First-principles data

[r2SCAN] amorphous InGaZnO4 (cooled at 270 K/ps), In atom (bonded to 6 O; 3.83 Å from the defect) at interstitial H (charge -1; as a hydroxyl; nearest metals Zn at 2.4 Å, Ga at 2.4 Å, Ga at 2.8 Å, Ga at 3.4 Å and Ga at 3.6 Å) (remark: such values missed their lab check, which had only other elements; a learned potential made the glass; metals trap two of the electrons, and in HSE06 such forms are almost never as stable as charge +1; includes a lasting rearrangement of the glass): ¹¹⁵In C_Q = -113 MHz, electric-field-gradient (EFG) asymmetry η = 0.58